| crystal | space group | case | functional | average volume per atom [Å³ per atom] |
|---|---|---|---|---|
| Sr2IrCd | Cm | +1.5% biaxial strain in the (001) plane | DFT (r2SCAN) | 36.4 |